Pca2_1 ZrO2:(Al,Y) with 6.25% Al and 6.25% Y on the cation sublattice and 3.12% charge-compensating V_O on the O sublattice, cell and ions relaxed to zero stress, single Zr28Al2Y2O62 SQS cell, single-domain state, 1 along the long axis, 3 along P measured from the fluorite phase / HSE (remark: not checked against measurements; a more distorted form of the stress-free polar phase is lower) / C44: 74 GPa / C55: 45 GPa / C66: 92 GPa
polar orthorhombic (Pca21) HfO2 with Sc on 6.25% of the cation sites and compensating vacancies on 1.56% of the O sites, (001) film at -2% biaxial strain, one quasi-random Hf30Sc2O63 cell, single domain, axis 1 the long one and 3 along the polarization as counted from fluorite / GGA-PBEsol (remark: not checked against measurements) / C44: 87 GPa / C55: 95 GPa / C66: 137 GPa
Ce-doped polar orthorhombic HfO2 (Pca2₁) with Ce on 6.25% of cation sites, film orientation (111), biaxial strain +2%, alloy model: one Hf30Ce2O64 SQS, domain state: single, tensor axes: 1 = long axis, 3 = P direction from the fluorite reference / r²SCAN (remark: not checked against measurements) / C44: 86 GPa / C55: 61 GPa / C66: 108 GPa
polar orthorhombic ZrO2 (space group 29) with cation-site Gd at 12.5% and compensating O vacancies on 3.12% of the O sublattice, film orientation (111), biaxial strain +2%, alloy model: one Zr28Gd4O62 SQS, domain state: single, tensor axes: 1 = long axis, 3 = P direction from the fluorite reference / r2SCAN+rVV10 (remark: not checked against measurements; the polar phase is strongly distorted; a more distorted form of the stress-free polar phase is lower) / C44: 52 GPa / C55: 37 GPa / C66: 71 GPa
polar orthorhombic (Pca21) HfO2 with La on 6.25% of the cation sites and Nb on 6.25% of the cation sites, stress-free, one quasi-random Hf28La2Nb2O64 cell, single domain, axis 1 the long one and 3 along the polarization as counted from fluorite / GGA-PBEsol (remark: not checked against measurements) / C44: 85 GPa / C55: 82 GPa / C66: 120 GPa
polar orthorhombic Hf0.5Zr0.5O2 (space group 29) with cation-site Pb at 3.12% and compensating O vacancies on 1.56% of the O sublattice, cell and ions relaxed to zero stress, single Zr16Hf15PbO63 SQS cell, single-domain state, 1 along the long axis, 3 along P measured from the fluorite phase / DFT-LDA (remark: not checked against measurements) / C44: 87 GPa / C55: 91 GPa / C66: 124 GPa
polar orthorhombic (Pca21) Hf0.5Zr0.5O2 with Al on 3.12% of the cation sites, Y on 3.12% of the cation sites and compensating vacancies on 1.56% of the O sites, stress-free, one quasi-random Hf15Zr15AlYO63 cell, single domain, axis 1 the long one and 3 along the polarization as counted from fluorite / GGA-PBEsol (remark: not checked against measurements) / C44: 77 GPa / C55: 74 GPa / C66: 111 GPa
o-ZrO2 (Pca2₁, polar) with 3.12% of O sites vacant and uncompensated, at zero stress, Zr32O62 supercell without domain walls, tensor axes: 1 long axis, 3 along P (P = 0 in fluorite) / DFT-LDA (remark: not checked against measurements) / C44: 86 GPa / C55: 94 GPa / C66: 131 GPa